Calculated properties

1. PbZrO3 (100)/YScO3 (001) interface: r2SCAN+rVV10 work of separation W_sep 1.19 J/m^2, minimum atom–atom distance between film and substrate 2.10 angstrom, interfacial dipole -0.303 eV
2. V2MoO8 (010)/SrTiO3 (110) interface: r2SCAN+rVV10 work of separation W_sep 2.09 J/m^2, minimum atom–atom distance between film and substrate 1.77 angstrom
3. MoO3 (100)/Ar (110) interface: r2SCAN+rVV10 work of separation W_sep 0.112 J/m^2, minimum atom–atom distance between film and substrate 3.16 angstrom, interfacial dipole 0.126 eV
4. Nb2O5 (100) (B-type pentoxide type)–Ni (001) interface: r2SCAN+rVV10 (remark: this method failed a lab check: a work of adhesion's change between two substrates) work of separation W_sep 1.47 J/m^2, W_adh (upper limit 2 × metal surface energy) 1.47 J/m^2, wetting angle θ 120 deg
5. PbWO4 (001) (scheelite type)–In (101) interface: r2SCAN+rVV10 (remark: this method failed a lab check: a work of adhesion's change between two substrates) work of separation W_sep 0.410 J/m^2, W_adh (upper limit 2 × metal surface energy) 0.405 J/m^2, wetting angle θ 102 deg
6. Pd (111)/CdAs2 (110) interface: r2SCAN+rVV10 (remark: this method failed a lab check: work of separation) work of separation W_sep 2.42 J/m^2
7. P-3m1 SrMg2Sb2(10-11) on Fd-3m La2Zr2O7(110): r2SCAN+rVV10 work of separation W_sep 0.624 J/m^2, minimum atom–atom distance between film and substrate 1.98 angstrom, interfacial dipole 0.896 eV
8. Ti (0001)/GeAsSe (001) interface: r2SCAN+rVV10 (remark: this method failed a lab check: work of separation) work of separation W_sep 2.42 J/m^2
9. TiGa3 (001)/TmOI (001) interface: r2SCAN+rVV10 (remark: this method failed a lab check: work of separation) work of separation W_sep 0.662 J/m^2
10. YSe (100)/IrGe (001) interface: r2SCAN+rVV10 work of separation W_sep 2.07 J/m^2, minimum atom–atom distance between film and substrate 2.78 angstrom, contact potential difference (CPD) -2.02 eV
11. SrGeO3 (100)/BiOF (001) interface, lattice match 2: r2SCAN+rVV10 work of separation W_sep 0.542 J/m^2, minimum atom–atom distance between film and substrate 2.37 angstrom, interfacial dipole -1.01 eV
12. Y5Ge3 (10-10)/TiC (100) interface: r2SCAN+rVV10 work of separation W_sep 2.20 J/m^2, minimum atom–atom distance between film and substrate 2.35 angstrom, contact potential difference (CPD) -1.57 eV
13. CdTe (100)/rhombohedral CuAlO2 (01-12) interface: r2SCAN+rVV10 work of separation W_sep 0.422 J/m^2, minimum atom–atom distance between film and substrate 2.40 angstrom, interfacial dipole 0.438 eV
14. YB6 (110)/Cu (110) interface, lattice match 3: r2SCAN+rVV10 work of separation W_sep 2.67 J/m^2, minimum atom–atom distance between film and substrate 1.96 angstrom, contact potential difference (CPD) 0.972 eV
15. hexagonal Si3N4 (10-10)/MgF2 (100) interface, lattice match 2: r2SCAN+rVV10 work of separation W_sep 1.22 J/m^2, minimum atom–atom distance between film and substrate 1.67 angstrom, interfacial dipole 1.91 eV
16. NdZn (110)/ScAl3N4 (010) [wurtzite (11-20)] interface: r2SCAN+rVV10 (remark: this method failed a lab check: work of separation) work of separation W_sep 1.62 J/m^2
17. Pd (111)/Rb2TeCl6 (111) interface: r2SCAN+rVV10 (remark: this method failed a lab check: work of separation) work of separation W_sep 0.621 J/m^2
18. CuBSe2 (110)/Y2Ti2O7 (110) interface: r2SCAN+rVV10 work of separation W_sep 0.796 J/m^2, minimum atom–atom distance between film and substrate 1.36 angstrom, interfacial dipole 1.89 eV
19. R-3c TeO3(0001) on P63/mmc GaS(0001): r2SCAN+rVV10 work of separation W_sep 0.944 J/m^2, minimum atom–atom distance between film and substrate 1.53 angstrom, interfacial dipole 2.40 eV
20. AlInAs2 (100) [zincblende (110)]/Ba2ZnAs2 (010) interface, lattice match 3: r2SCAN+rVV10 work of separation W_sep 0.601 J/m^2, minimum atom–atom distance between film and substrate 2.89 angstrom, interfacial dipole 2.14 eV
21. bilayer Nb2PdS6: r2SCAN+rVV10 (remark: this method failed a lab check: work of separation) ideal work of separation 0.347 J/m^2
22. TiAl (110)/SrBiO3 (010) interface: r2SCAN+rVV10 (remark: this method failed a lab check: work of separation) work of separation W_sep 4.00 J/m^2
23. CuAlSe2 (101)/Ho2O2Se (0001) interface: r2SCAN+rVV10 work of separation W_sep 0.695 J/m^2, minimum atom–atom distance between film and substrate 1.75 angstrom, interfacial dipole 1.25 eV
24. Ti (0001)/V (110) interface: r2SCAN+rVV10 work of separation W_sep 4.79 J/m^2, minimum atom–atom distance between film and substrate 2.45 angstrom, contact potential difference (CPD) -0.308 eV